Calculated properties

## α-cristobalite SiO2(101) surface with 4.9 single silanol groups/nm², reaction In-O-H* + Sn(NMe2)4 → In-O-Sn(NMe2)3* + HNMe2 (next cycle's ligand exchange; following O-H* + InMe3 → O-InMe2* + CH4 and then O-InMe2* + H2O → O-InMe(OH)* + CH4 and then O-InMe(OH)* + H2O → O-In(OH)2* + CH4; the grafted In is bonded to one O and one OH of the surface), simulation cell of area 1.63 nm²
r2SCAN+rVV10 results
remark: the starting surface has a lower form; charges from the smooth valence density
Bader charge of the reacting O atom at the transition state: -1.28 e
Bader charge of the reacting H atom at the transition state: 0.57 e
Bader charge of the reacting Sn atom at the transition state: 2.14 e
Bader charge of the reacting N atom at the transition state: -1.24 e